First-principles data

W2VSi2Ge [#65] by HSE03 -> density of states within about 0.2 eV of the Fermi energy 0.552 states/eV per atom
Ti2PtAu [#65] by HSE06 -> density of states within about 0.2 eV of the Fermi energy 0.797 states/eV per atom, mean Fermi velocity ⟨vF⟩ 4.576 10⁵ m/s
Ba2Cd2Au4ZnHg [#21] by LDA (remark: doubtful) -> density of states within about 0.2 eV of the Fermi energy 0.476 states/eV per atom
Sc4InGaN2 [#187] by HSE06 -> density of states within about 0.2 eV of the Fermi energy 0.411 states/eV per atom
Hf3TiP4 [P3m1], at 7.5 GPa by r²SCAN -> density of states within about 0.2 eV of the Fermi energy 0.265 states/eV per atom
ZrCu3S4 [P-43m] by LDA (remark: doubtful: the average over energy may be far from the value at the Fermi level itself, and can even change the other way) -> density of states within about 0.2 eV of the Fermi energy 0.913 states/eV per atom
PdF3 [R-3c] by r²SCAN -> density of states within about 0.2 eV of the Fermi energy 0.565 states/eV per atom
MnGa2O4 [P-3m1] by r2SCAN+rVV10 (remark: not the ground state) -> density of states within about 0.2 eV of the Fermi energy 0.238 states/eV per atom, near-EF spin polarization 88.52 %, largest local spin magnetic moment μ_spin 4.285 μB [lab value: MnGa2O4 (cubic, Fd-3m): ordered moment 3.6 μB (for Mn, 4.2 K)]